{"formula": "NbSi2", "sg": "P6222", "case": "phosphorus interstitial, most stable position, P coordination: 4 Si + 4 Nb, P precursor: PH3, by-product: H2", "xc": "r²SCAN+rVV10 on rescaled r²SCAN geometries", "remark": "not checked against measurements", "E_sol (no ZPE) [eV]": 2.85, "E_sol incl. r2SCAN ZPE [eV]": 2.68}
{"formula": "La segregated at the Σ5 (210)[001] symmetric tilt grain boundary in bcc Mo", "case": "A = 0.89 nm² per solute", "xc": "GGA-PBEsol", "remark": "only its sign in r2SCAN was checked against measurements", "Rice-Wang ΔW_sep per solute, most favorable free-surface site on either side of the fracture (< 0 embrittling) [eV]": -3.23}
{"formula": "CHCHCHC adsorbed on the Ir(111) surface precovered with 5.8 × 10^14 O atoms/cm²", "case": "periodic surface cell of 1.03 square nanometres", "xc": "r²SCAN+rVV10//rev-vdW-DF2", "remark": "the same calculation in rev-vdW-DF2 missed its lab check on clean surfaces", "formation energy relative to CH4(g) and H2(g) [eV]": 4.51, "adsorption energy difference from the bare surface (positive if weaker) [eV]": 0.70}
{"formula": "a free-standing (100) film of 6 cation layers cut from polar orthorhombic (Pca21) ZrO2", "case": "polar axis c, 1×2 cell, bare, doped with 1 Ca for Zr and 1 O vacancy per 51 Å² cell, dopants in the outermost cation layer", "xc": "r²SCAN+rVV10", "remark": "not checked against measurements; the doped film is only metastable", "⟨ECoN⟩ of Ca": 3.8, "average Ca–ligand distance in the first coordination shell [angstrom]": 2.261, "average Bader charge on the calcium atoms [e]": 1.60, "distance from the O vacancy to the nearest Ca atom [angstrom]": 2.52, "mean per-bond change in bond vector at large distances from the dopants [angstrom]": 0.06}
{"formula": "wurtzite-type AlN with yttrium substituted on 8.33% of the cation sites", "case": "(0001)-oriented film at 0% epitaxial strain, biaxial, one Al44Y4N48 special quasirandom structure, uniform switching through the hexagonal layered (h-BN-type) phase", "xc": "r²SCAN", "½ΔP on switching, c-axis component [μC/cm²]": 126.7}
{"formula": "the aqueous conversion of [MoO3(C6H5O3)(H2O)]⁻ (distorted octahedral, singlet, ligand bound by 1 carbonyl O and 1 phenolic O) to [MoO3(C6H5O3)]⁻ (trigonal bipyramidal, singlet, ligand bound by 1 carbonyl O and 1 phenolic O)", "case": "balanced by liquid water; ligand, in any protonation state: maltolate", "xc": "r²SCAN-D4/SMD//B3LYP-D4 with no outer waters", "remark": "not checked against measurements", "standard Gibbs energy difference (products − reactants) at 25 °C [kJ mol⁻¹]": -4.5}
{"formula": "Ti(CH3)Cl3 adsorbate on Al-terminated Al3Ti(110) bearing 10.7 C atoms nm⁻²", "case": "periodic surface cell of 1.4 square nanometres", "xc": "rev-vdW-DF2", "remark": "the surface itself rearranges; the layer rearranges into a lower form than its reference; an adsorbed state may be short-lived; it may split as it lands; may include a further rebuilding of the surface", "adsorption-induced work function change [eV]": 0.00, "highest harmonic vibrational frequency of the adsorbate [1/cm]": 2994}
{"formula": "breakdown of HCOOH* into HCO* and OH* on an Ru(0001) surface carrying a preadsorbed O layer of 5.9 atoms per nm²", "case": "periodic surface cell of 1.02 square nanometres", "xc": "RPBE//rev-vdW-DF2", "remark": "not checked against measurements", "surface reaction energy ΔE, each adsorbate in its own cell [eV]": 0.49}
{"formula": "monoclinic ZrO2", "case": "arsenic at the oxygen position, O site type: 3 × Zr at mean 2.09 Å, spin polarization 1 μB at q = +6 and 0 μB at q = +5, metastable minimum used for q = +6", "xc": "r²SCAN", "remark": "it has rearranged away from the named sites; one charge is never the lowest (negative U); an unsure charge correction; one charge would lose its carrier to a band; such values missed their lab check", "effective phonon energy ħΩ in charge state +6, along the +6/+5 configuration coordinate [meV]": 33, "energy released on relaxing charge state +5 from the equilibrium geometry of charge state +6 to its own [eV]": 1.14, "Huang-Rhys parameter for charge state +5, from the relaxed geometry of charge state +6": 27, "effective phonon energy ħΩ in charge state +5, along the +6/+5 configuration coordinate [meV]": 37, "emission bandwidth at 0 K for electron capture by a center of charge +6 [eV]": 0.58}
{"formula": "OH-terminated anatase TiO2(001) with 4.7 terminal OH groups per nm²", "case": "reaction OH* + MeSO3H → O3SMe* + H2O (surface group's replacement), 1.28 nm² simulation cell", "xc": "ωB97M-V//r²SCAN+rVV10", "remark": "not checked against measurements; a higher saddle may lie on the way; the saddle covers only a later part of the step", "activation energy from the start of the reaction path [eV]": 0.15, "TS energy vs. separated reactants [eV]": -1.28, "overall activation energy, largest rise from any state to a later one, with desorption included [eV]": 0.81}
{"formula": "Al0.5Ga0.5N(0001) otherwise covered with H", "case": "reaction NH2* + H* → NH3(g) (recombinative desorption) at two neighbouring top atoms (Ga-NH2 and Ga-H), 3/4-monolayer H on the top-layer atoms, 1.02 nm² in-plane cell", "xc": "r²SCAN+rVV10", "remark": "one random arrangement of the alloy; the surface rearranged as it relaxed; charges from the smooth valence density", "QTAIM charge on the reacting H atom at the transition state [e]": 0.12, "QTAIM charge on the reacting N atom at the transition state [e]": -1.29}
{"formula": "Al8SbAs7", "sg": "F-43m", "case": "sodium interstitial, ordered alloy", "xc": "r²SCAN", "closest sodium–aluminum distance, charge state +1 [angstrom]": 2.67}
{"formula": "H-saturated Ge(100)-2×1 (two H per dimer, one on each Ge)", "case": "band of the antisymmetric C-H stretch of CH3 bonded to N (the lower in wavenumber of 2 such; 9 modes per cell) at the reacting site after the step Ge-H* + Hf(NMe2)4 → Ge-Hf(NMe2)3* + HNMe2, slab model with a cell area of 1.3 nm²", "xc": "rev-vdW-DF2", "remark": "not checked against measurements; the product may have lower forms", "IR intensity per cell from the dynamic dipole normal to the surface [km/mol]": 100}
{"formula": "third activated complex of the reaction in which HCl splits the aluminum–phosphorus bond of Al(OH)2(H2O)-PH2 (a cluster mimicking AlP) in aqueous solution", "case": "3 further explicit waters, etchant at 1 mol/L, its parts already together, a path on which the metal first binds the new group; at this point: Al-P breaks", "xc": "B3LYP-D4/C-PCM", "Al–P(leaving group) distance [angstrom]": 2.990, "magnitude of the imaginary wavenumber [1/cm]": 72}
{"formula": "substitutional Pd on the Mo site in amorphous Mo2C", "case": "sample mean, one value per site", "xc": "RPBE on r²SCAN geometries", "remark": "not checked against measurements; a learned potential made the glass; sites were chosen for an easy hop of the host's atom", "Eb(solute–V_Mo), neighbouring pair, positive for attraction [eV]": 0.43}
{"formula": "monoclinic HfO2", "case": "lutetium–scandium defect pair (Lu_Hf–Sc_Hf), charge -1, spin 1/2, about C1 symmetry, nucleus: O with 2 Hf at 2.03 to 2.12 Å and 1 Sc at 2.06 Å, 2.73 Å from the atom with the most spin", "xc": "DD-PBE0 on HSE06 geometries", "remark": "this charge is never the stable one", "a_iso(¹⁷O) [MHz]": -10.4, "anisotropic ¹⁷O hyperfine coupling constant b (A∥ = a + 2b) [MHz]": -10.5, "CQ(¹⁷O) [MHz]": -1.14, "spin-up minus spin-down electron count in the atom's Voronoi cell [electrons]": 0.061}
{"formula": "amorphous Al2O3 on amorphous In3GaZn2O8", "case": "In atom (bonded to 5 O at 2.05 to 2.36 Å; 3.3 Å from the defect's centre; 0.4 Å into the amorphous In3GaZn2O8 from the interface) at C on O's site with added H (charge +7; 0.6 Å into the amorphous In3GaZn2O8 from the interface) in a stack", "xc": "r²SCAN ΔSCF on HSE06 geometries", "remark": "atoms' shifts narrowly missed their lab check; one small model of the interface; includes a wider rearrangement of the stack; an unsure alignment; atoms move off their sites", "In 3d binding energy shift with respect to the same atom without the defect [eV]": 1.21}
{"formula": "initially bare tetragonal SrTiO3(001), TiO2-ended, after adsorbing 0.8 HCl per nm²", "case": "1.21 nm² cell", "xc": "r²SCAN+rVV10", "remark": "from a provisional projection", "mean Cl-Ti ICOHP for added chlorine bonded to 1 Ti [eV]": -4.50, "mean chlorine–titanium bond order (ICOBI) for added chlorine bound to 1 Ti": 0.90}
{"formula": "TiSi2", "sg": "Cmcm", "case": "yttrium at the silicon position, lowest of the nonequivalent sites, elemental-reference or zero-vacancy-energy bounds for the rich limits, equilibrium with other compounds disregarded", "xc": "PBEsol on r²SCAN geometries", "remark": "not checked against measurements", "heat of solution of bulk yttrium at the Ti-rich limit [eV]": 1.25, "heat of solution of bulk yttrium at the Si-rich limit [eV]": 2.25}
{"formula": "hydrolysis of Si(GeH3)2(OH)–GeH3 (a cluster mimicking SiGe) at the Si–Ge bond promoted by NH3(aq)", "case": "extra explicit H2O: 3, etchant: 1 mol/L, pathway: direct, no adduct", "xc": "LC-ωPBE-D3(BJ)/SMD//B3LYP-D4", "remark": "this method missed its lab check; ωB97M-V's barriers for Ge and SiGe are far above those from measured etch rates", "effective activation Gibbs energy at 25 °C (maximum rise above the lowest preceding minimum, reactants included) [kJ mol⁻¹]": 60.3, "log10 k (Eyring, per bond, k in s⁻¹, 25 °C, 1 M etchant)": 2.2}
{"formula": "SiC", "sg": "P63mc", "case": "Si on C's site at the Si core of the basal 90° Shockley partial, 4H polytype, Burgers vector 1/3⟨1-100⟩, line along ⟨11-20⟩, glide plane (0001), core structure: glide set, with the single-period reconstruction, one defect per 12.3 Å of line", "xc": "r²SCAN", "nearest-neighbor distance of Si at the dislocation core, charge state 0 [angstrom]": 2.18, "Löwdin charge on Si at the dislocation core in charge state 0 [e]": -0.24, "separation between the most favourable binding site and the centre of the dislocation core in charge state 0 [angstrom]": 2.3, "Voronoi excess volume, before segregation, of its most favourable core site at charge 0 [%]": 12.9}
{"formula": "acac(ads) + H2O2(ads) → Hacac(ads) + OOH(ads) on Ni(111)", "case": "Hacac: acetylacetone (enol), acac: acetylacetonate", "xc": "harmonic transition-state theory on r²SCAN+rVV10//rev-vdW-DF2", "remark": "the same calculation in rev-vdW-DF2 missed its lab check on barriers; only an estimate, as no saddle converged; a reactant or product has no intact minimum", "common logarithm of the rate constant of the forward reaction in s⁻¹ per site, at 200 °C and unit coverages": 7.4, "common logarithm of the rate constant of the forward reaction in s⁻¹ per site, at 300 °C and unit coverages": 8.1, "common logarithm of the rate constant of the forward reaction in s⁻¹ per site, at 400 °C and unit coverages": 8.6}
{"formula": "zinc-blende GaAs", "case": "sodium at the gallium position, net magnetization 1 μB (q = -1), 0 μB (q = -2)", "xc": "HISS", "remark": "such values missed their lab check", "vertical transition energy for radiative electron capture, initial charge state -1 [eV]": 0.79, "vertical excitation energy from the VBM to the defect level, initial charge state -1 [eV]": 0.93}
{"formula": "amorphous In-Ga-Zn-O (In:Ga:Zn = 2:1:3)", "case": "Ga atom (neighbours O at 1.82, 1.82, 1.87 and 1.91 Å; nearest metal Ga at 2.89 Å; 2.25 Å from the defect) at interstitial H (charge +1; as a hydroxyl; nearest metals Ga at 2.2 Å, Zn at 2.4 Å, Zn at 2.6 Å, Ga at 2.9 Å and In at 2.9 Å)", "xc": "r²SCAN ΔSCF", "remark": "not checked against measurements; a learned potential made the glass; without the cell's charged background, about 0.2 eV higher per unit of positive charge", "Ga 2p core-level binding energy shift relative to the Ga average in the defect-free film [eV]": 0.34}
{"formula": "reaction Rh(C2H4)2(Cp)* → Rh(C2H4)(Cp)* + C2H4* on Rh(211) precovered with 11.2 H per nm²", "case": "periodic surface cell of 1.78 square nanometres", "xc": "harmonic transition-state theory on rev-vdW-DF2", "remark": "this method missed its lab check on clean surfaces' barriers; an adsorbate's ring lies on the surface, and has nearly left its metal; an adsorbed state may be short-lived; may be too fast, as any rise to the separated fragments isn't counted; further bonds break past the saddle", "200 °C forward rate constant, log10(k/s⁻¹)": 12.7, "300 °C forward rate constant, log10(k/s⁻¹)": 12.8, "400 °C forward rate constant, log10(k/s⁻¹)": 12.8}
{"formula": "Ru substituting for Sc at the Σ3 (112)[1-10] symmetric tilt grain boundary in L12 Al3Sc", "case": "0.61 solute atoms per nm²", "xc": "r²SCAN", "remark": "not checked against measurements", "energy of segregation from the same kind of site in bulk Al3Sc to the most stable site (negative if bound) [eV]": -1.47}
{"formula": "bare Pd(111)", "case": "C atom (bonded to H, 2 C and Ru; C-C 1.43 to 1.44 Å, C-Ru 2.17 Å; one of 3 alike) of intact adsorbed Ru(EtCp)2, coverage 0.95 per nm²", "xc": "PBEsol ΔSCF on r²SCAN+rVV10 geometries", "remark": "its lab check passed, but had no case like this; partly dissociated, with a bond stretched by over 18%", "C 1s core-level binding energy relative to EF (calibrated against one experimental peak) [eV]": 284.57}
{"formula": "a 4-atom Re cluster on Al(111)", "case": "lowest form found, including any reaction with the surface", "xc": "RPBE", "remark": "the same calculation in r2SCAN+rVV10 missed its lab check; includes a reaction with the surface", "cluster binding energy per atom vs. separated adatoms on the surface (positive = bound) [eV]": 2.34, "E_f/atom, referenced to the bulk metal [eV]": 0.86, "binding energy per atom relative to free atoms (positive = bound) [eV]": 6.18}
{"formula": "Cl substituting for Si at the coincidence interface of tetragonal MoSi2(110) with two sheets of graphene", "case": "one solute atom per 0.71 nm², matched at 4:13 surface cells, rotated by 13.9°, graphene strained by 2.1% and 1.8%", "xc": "RPBE+D4", "remark": "not checked against measurements; an idealized interface, with no sites tried inside the graphene; its dispersion energy is unsure; its electronic state is unsure; the solute relaxes over 1 Å off that site", "minimum segregation energy over all sites, relative to a substitutional site in bulk MoSi2 (negative if bound) [eV]": -3.44}
{"formula": "bilayer of GaSe-type Ga2SSe (Se-Ga-Ga-S from the bottom) on HfS2 in AbC BaaB stacking", "case": "stacking notation starts at the bottom, capitals mark anions, common in-plane lattice imposed on the layers", "xc": "optB86b-vdW", "remark": "not checked against measurements", "energy of the valence band top measured from the vacuum level above [eV]": -6.273, "EC − E_vac,top [eV]": -5.537}
{"formula": "α-cristobalite SiO2(101) with 4.9 single silanols per nm²", "case": "band of the antisymmetric O-H stretch of hydrogen-bonded OH2 bonded to La (one mode per cell) at the reacting site before the step La-O-H* + HfCl4 → La-O-HfCl3* + HCl (earlier: LaCp3 binds at O-H and loses Cp as CpH, then H2O replaces the grafted group's Cp with OH, releasing CpH (twice)), 1.6 nm² cell", "xc": "rev-vdW-DF2", "remark": "other bonds also changed, which the equation doesn't show", "⟨d⟩ of the stretching bonds [angstrom]": 0.982}
{"formula": "clean Si0.25Ge0.75(001)-2×1", "case": "band of the bend of SiH bonded to two Ge and Si (2 modes per cell) at the reacting site after the step SiH3CH3(g) → SiH2CH3* + H* (at the two atoms of one dimer (bare Si and bare Si)), slab model with a cell area of 2.5 nm²", "xc": "GGA-PBEsol", "remark": "not checked against measurements; the product may have lower forms; rough, from few k-points", "IR intensity per cell summed over both in-plane directions [km/mol]": 560}